GaSe, lead atom occupying a gallium lattice site in a sheet, +2% in-plane biaxial strain, 1 in 18 substituted | PBEsol | work function: 4.52 eV
LaYO3 (space group Cm), neutral O vacancy (site 1 of 3), under +4.5% of biaxial strain in the (10-10) plane, 30-atom cell, from the pure elements | revTPSS (remark: doubtful: it includes the strain energy of another functional's geometry) | E_form: 6.37 eV
TiTaGe2Si2 (space group F222) | PBE | N(E) within ~0.2 eV of E_F: 0.285 states/eV per atom
alpha-cristobalite SiO2, (001) face, thickness t = 7.1 Å | LDA | ionisation energy: 8.39 eV [observed: SiO2 (amorphous): ionisation energy 9.4 eV]